Calculated properties

At the DFT-HSE06 level, Ti on Hf's site next to a vacancy of O in monoclinic HfO2 (space group P21/c) (charge -2, spin 1, on the O site with 4 Hf at a mean 2.20 Å, about C1 symmetry, nucleus: Ti with 6 O at 2.13 to 2.29 Å, part of the defect and with the most spin) (remark: transition-metal guests' couplings missed their lab check; much of the isotropic part may be the PAW potential's error; the orbital term is left out, and may be large) shows a ⁴⁷Ti principal hyperfine coupling constant (smallest in magnitude) of 27.3 MHz, a ⁴⁷Ti hyperfine matrix eigenvalue with the second-largest absolute value of 29.4 MHz, a ⁴⁷Ti principal hyperfine coupling constant (largest in magnitude) of 38.0 MHz and a core spin-polarisation contribution to the ⁴⁷Ti Fermi contact term of 46.8 MHz.

At the DFT-HSE06 level, a copper-for-titanium substitution in tetragonal SrTiO₃ (charge -2, spin 1/2, about C1 symmetry, nucleus: Ti with 6 O at 1.86 to 2.06 Å, 3.84 Å from the atom with the most spin, mean of 2 alike) (remark: hardly checked against measurements for such a metal; some of the distortion may be the host's own) shows a ⁴⁷Ti principal hyperfine coupling constant (smallest in magnitude) of -5.03 MHz, a ⁴⁷Ti hyperfine matrix eigenvalue with the second-largest absolute value of -5.08 MHz, a ⁴⁷Ti principal hyperfine coupling constant (largest in magnitude) of -7.47 MHz and a core spin-polarisation contribution to the ⁴⁷Ti Fermi contact term of 0.70 MHz.

According to DFT-HSE06, a titanium-for-zirconium substitution in monoclinic ZrO₂ (charge +2, spin 1, about C1 symmetry, nucleus: Ti with 7 O at 1.89 to 2.17 Å, part of the defect, 2.11 Å from the atom with the most spin) (remark: transition-metal guests' couplings missed their lab check; a lower, rearranged state exists; much of the isotropic part may be the PAW potential's error; the orbital term is left out, and may be large) has a ⁴⁷Ti principal hyperfine coupling constant (smallest in magnitude) of 3.07 MHz, a ⁴⁷Ti hyperfine matrix eigenvalue with the second-largest absolute value of 3.31 MHz, a ⁴⁷Ti principal hyperfine coupling constant (largest in magnitude) of 3.41 MHz and a core spin-polarisation contribution to the ⁴⁷Ti Fermi contact term of -1.57 MHz.

At the DFT-HSE06 level, a titanium-for-silicon substitution in sinoite (Si₂N₂O) (charge -2, spin 1, about C1 symmetry, nucleus: Ti with 1 O at 1.91 Å and 3 N at 2.05 to 2.08 Å, part of the defect and with the most spin) (remark: transition-metal guests' couplings missed their lab check; this charge is never the stable one; the ground state is unsure; much of the isotropic part may be the PAW potential's error; the orbital term is left out, and may be large) shows a ⁴⁷Ti principal hyperfine coupling constant (smallest in magnitude) of 23.5 MHz, a ⁴⁷Ti hyperfine matrix eigenvalue with the second-largest absolute value of 30.5 MHz, a ⁴⁷Ti principal hyperfine coupling constant (largest in magnitude) of 44.3 MHz and a core spin-polarisation contribution to the ⁴⁷Ti Fermi contact term of 48.0 MHz.

According to DFT-HSE06, an iron-for-titanium substitution in rutile (TiO₂) (charge +1, spin 3/2, about C2v symmetry, nucleus: Ti with 6 O at 1.92 to 2.02 Å, 2.94 Å from the atom with the most spin, mean of 2 alike) (remark: hardly checked against measurements for such a metal; this charge is never the stable one; the ground state is unsure) has a ⁴⁷Ti principal hyperfine coupling constant (smallest in magnitude) of -2.05 MHz, a ⁴⁷Ti hyperfine matrix eigenvalue with the second-largest absolute value of -2.36 MHz, a ⁴⁷Ti principal hyperfine coupling constant (largest in magnitude) of -3.44 MHz and a core spin-polarisation contribution to the ⁴⁷Ti Fermi contact term of -0.02 MHz.

According to DFT-HSE06, a pair made of a titanium-for-silicon substitution and a missing silicon atom in 4H-SiC (4H polytype, charge -2, spin 1, on the hexagonal site of Si and the quasi-cubic site of Si, about Cs symmetry, nucleus: Ti with 4 C at 1.85 to 2.10 Å, part of the defect, 4.4 Å from the atom with the most spin) (remark: transition-metal guests' couplings missed their lab check) has a ⁴⁷Ti principal hyperfine coupling constant (smallest in magnitude) of 0.03 MHz, a ⁴⁷Ti hyperfine matrix eigenvalue with the second-largest absolute value of 0.10 MHz, a ⁴⁷Ti principal hyperfine coupling constant (largest in magnitude) of 0.33 MHz and a core spin-polarisation contribution to the ⁴⁷Ti Fermi contact term of -0.20 MHz.

According to DFT-HSE06, a pair made of a titanium-for-silicon substitution and a missing nitrogen atom in β-Si₃N₄ (space group P6₃/m) (charge -3, spin 1, on the N site with 3 Si at a mean 1.74 Å, about Cs symmetry, nucleus: Ti with 3 N at 2.02 to 2.11 Å and 2 Si at 2.48 Å, part of the defect and with the most spin) (remark: transition-metal guests' couplings missed their lab check; the ground state is unsure; much of the isotropic part may be the PAW potential's error; the orbital term is left out, and may be large) has a ⁴⁷Ti principal hyperfine coupling constant (smallest in magnitude) of 5.73 MHz, a ⁴⁷Ti hyperfine matrix eigenvalue with the second-largest absolute value of 15.6 MHz, a ⁴⁷Ti principal hyperfine coupling constant (largest in magnitude) of 23.8 MHz and a core spin-polarisation contribution to the ⁴⁷Ti Fermi contact term of 32.1 MHz.